{"compound": "T2-phase sodium niobate", "system": "(101) face", "method": "r2SCAN meta-GGA", "ionization potential [eV]": 6.9}
{"compound": "Pm-3m SrTl(110) on P-1 Te3SeO8(001)", "method": "r2SCAN+rVV10", "shortest distance across [Å]": 2.39, "interface dipole [eV]": -0.707}
{"compound": "GaAs/GaP0.375As0.625 heterostructure, pseudomorphic on GaP0.375As0.625(001)", "method": "HSE06 with spin–orbit coupling", "electron barrier from the first layer into the second [eV]": 0.202, "hole barrier from the first layer into the second [eV]": 0.229, "calculated first layer's gap [eV]": 1.39, "calculated second layer's gap [eV]": 1.82}
{"compound": "P63/mmc RhTe(10-10) grown on Pmc21 AlGaN2(100) [wurtzite (11-20)], fit 2", "method": "r2SCAN+rVV10", "shortest distance across [Å]": 2.11, "interface dipole [eV]": 0.317}
{"compound": "I-42d CuGaS2(101) grown on P63/mmc MoTe2(0001)", "method": "r2SCAN+rVV10", "work of separation [J/m²]": 0.271, "shortest distance across [Å]": 2.67, "interface dipole [eV]": 0.486}
{"compound": "Fm-3m YB12(100) on Fm-3m Ca(100)", "method": "r2SCAN+rVV10", "work of separation [J/m²]": 2.40, "shortest distance across [Å]": 2.41, "contact potential [eV]": 2.29}
{"compound": "film of P4/nmm WO3(001) on I-4 ZnGa2S4(100)", "method": "r2SCAN+rVV10 with HSE06 band edges", "valence offset (film less substrate) [eV]": -0.897, "conduction offset (film less substrate) [eV]": -2.80}
{"compound": "Mg0.8Si0.2O1.2/GaN interface", "method": "r2SCAN meta-GGA", "remark": "a learned potential made the glass", "insulator density [g/cm³]": 2.80, "insulator's optical permittivity": 2.65}